With HSE06-D3(BJ)//r²SCAN+rVV10 with a CCSD(T) cluster correction, we obtain for the etch step (*Si)SiH2Cl + HF(g) + H2O(g) → *SiH + H2O(g) + SiH2ClF(g) (HF breaking the last Si-Si back bond, with H2O as the proton's relay) on Si(111) surface with each topmost Si atom bonded to one H atom (1.15 nm² slab model) (remark: r2SCAN+rVV10 missed its lab check on barriers) an activation barrier (from the adsorbed state) of 1.19 eV, a transition-state energy (relative to the separated reactants) of 0.59 eV, a reverse barrier (from the adsorbed products) of 2.06 eV and an overall barrier (largest rise from any state to a later one, desorption included) of 1.29 eV.
Calculations on the reaction O-H* + SiMe2(tBu)(NMe2) → O-SiMe2(tBu)* + HNMe2 (SiMe2(tBu)(NMe2) = (tert-butyl)(dimethylamino)dimethylsilane) on amorphous SiO<sub>2</sub> with 4.1 OH/nm² (slab cell with a surface area of 1.45 nm²) with rev-vdW-DF2//r²SCAN+rVV10 (remark: r2SCAN+rVV10 missed its lab check on barriers; a lower path may exist; one patch of a glass that a learned potential made; the slab has a lower form) yield an activation barrier (from the adsorbed state) of 0.72 eV and a transition-state energy (relative to the separated reactants) of -0.29 eV.